First-principles data

Formula; Symmetry; System; Functional; Binding energy EB (E_VBM = 0) [eV]
Sn2TiO4; P42/mbc; Sn(3d5/2) photoemission peak; HSE06; 482.54